Computed values

| Formula | Symmetry | Case | Theory | Remark | Result | experiment |
|---|---|---|---|---|---|---|
| rhombohedral AgLaO2 | R-3m | - | DFT (r2SCAN) | - | mean atomic volume 19.4 Å³/atom | - |
| trigonal Mn4Fe3Rh2 | P-3m1 | - | DFT (r2SCAN) | - | E_form -0.15 eV per atom | - |
| CaTmNiGe3 | P6/mmm | no spin | DFT (r2SCAN) | - | mass per unit volume 6.76 g/cm³; DOS(EF) 0.40 per eV per atom | - |
| SrF2 | P-62m | - | r2SCAN0 | - | computed direct gap Eg^dir 10.37 eV; mass per unit volume 4.84 g/cm³; E_hull (compound itself excluded from the hull) 37 meV/atom | SrF2 (fluorite, Fm-3m): density 4.277 g/cm³ (from X-ray cell) |
| triclinic SrVOF5 | P1 | - | r2SCAN+rVV10 | - | net magnetic moment μ 0.00 μB/atom | - |
| rhombohedral ScAlB2 | R3m | - | DFT (r2SCAN) | - | E_form -0.42 eV per atom | - |
| cubic NiPCl8 | F-43m | - | r2SCAN+rVV10 | - | mean atomic volume 27.1 Å³/atom | - |
| CrPSe3 | Cmc21 | - | DFT (r2SCAN) | - | E_form -0.45 eV per atom | - |
| NaCuSnSe2 | P63mc | - | hybrid DFT (HSE06) | - | net magnetic moment μ 0.00 μB/atom | - |
| Ba2MnCu3Sb4 | P-4m2 | - | DFT (PBE) | - | largest atom-resolved magnetic moment 3.63 Bohr magnetons; saturation magnetisation μ_0M_s 0.17 T; abs((N_↑ − N_↓)/(N_↑ + N_↓)) at EF 19 %; E(lowest non-FM order) − E(FM) 0.9 meV per magnetic atom | - |
| orthorhombic Na4ICl3 | Cmcm | - | DFT (PBE) | - | E_form -1.65 eV per atom | - |
| orthorhombic GeSiH2Cl6 | Pmn2_1 | - | PBE0 | - | E_form -0.91 eV per atom | - |
| monoclinic BeIF | P2_1/c | - | r2SCAN+rVV10 | - | E_form -2.05 eV per atom | - |
| orthorhombic NaO2 | Immm | - | DFT (r2SCAN) | - | largest atom-resolved magnetic moment 0.33 Bohr magnetons; saturation magnetisation μ_0M_s 0.30 T; E(lowest non-FM order) − E(FM) 5 meV per magnetic atom | - |
| U4ZrN5 | I4/m | - | DFT (r2SCAN) | - | abs((N_↑ − N_↓)/(N_↑ + N_↓)) at EF 42 % | - |
| orthorhombic Ti7Rh2B10 | Cmmm | - | DFT (PBE) | - | mean atomic volume 9.9 Å³/atom | - |
| tetragonal RbHgF4 | I4_1/amd | transition: Néel | r2SCAN fit to orders, mean field | - | mean-field Néel temperature T_N from energy mapping 163 K | - |
| Li2SnBr6 | R-3 | - | DD-r2SCANH with spin-orbit coupling | - | DD-r²SCANH Eg(min. direct) − Eg(fundamental) 0.00 eV | - |
| rhombohedral LiSnBr3 | R3c | - | r2SCAN+rVV10 | - | mean atomic volume 28.7 Å³/atom | - |
| rhombohedral IrSiTe3 | R-3 | - | mBJ | - | computed mBJ band gap 0.96 eV | - |
| triclinic Tl2SiS3 | P-1 | - | DFT (PBE) | - | mean atomic volume 32.0 Å³/atom | - |
| La2Ni3Rh | R-3m | - | DFT (PBE) | - | mass per unit volume 8.94 g/cm³; E_hull (compound itself excluded from the hull) 17 meV/atom; E_coh per atom 5.18 eV per atom; DOS(EF) 0.77 per eV per atom | - |
| rhombohedral VReNi3Si | R3m | - | DFT (r2SCAN) | - | largest atom-resolved magnetic moment 0.34 Bohr magnetons; saturation magnetisation μ_0M_s 0.20 T; abs((N_↑ − N_↓)/(N_↑ + N_↓)) at EF 3 %; E(lowest non-FM order) − E(FM) 1 meV per magnetic atom | - |
| tetragonal AuAlS2 | I-42d | - | hybrid DFT (HSE06) | - | E_form -0.71 eV per atom | - |
| cubic Na2MoSiF6 | Fm-3m | - | r2SCAN+U | - | E_form -2.42 eV per atom | - |
| Ni5ZnP | P4/mmm | - | DFT (r2SCAN) | - | E_form -0.33 eV per atom | - |
| tetragonal CsCrICl2 | I4/mcm | - | DFT (r2SCAN) | - | mass per unit volume 4.04 g/cm³; E_hull (compound itself excluded from the hull) 65 meV/atom; E_coh per atom 3.12 eV per atom; DOS(EF) 0.05 per eV per atom | - |
| BaFe2AsTe2 | Cmcm | - | r2SCAN+rVV10 | - | E_form -0.73 eV per atom | - |
| KV3O5 | P-1 | - | r2SCAN+U | - | computed energy gap 1.06 eV | - |
| rhombohedral LiSnCl3 | R3c | - | hybrid DFT (HSE06) | - | computed direct gap Eg^dir 4.65 eV | - |
| triclinic Ag6V2F9 | P-1 | - | r2SCAN+U | the magnetic order is undecided | net magnetic moment μ 0.23 μB/atom | - |
| rhombohedral IrF9 | R-3 | - | DFT (PBE) | - | E_form -0.77 eV per atom | - |